Ba2CdAs2 [Cmc21, No. 36] was studied in r2SCAN+rVV10, where its electron effective mass m_n* (density of states) equals 0.18 mₑ, its 300 K effective density of conduction-band states N_C equals 1.9e+18 cm⁻³, its gap to the next-higher conduction band equals 0.77 eV, its hole mass equals 0.47 mₑ, its density-of-states mass m_d* for holes equals 0.54 mₑ and its effective valence band density of states (300 K) equals 9.9e+18 cm⁻³.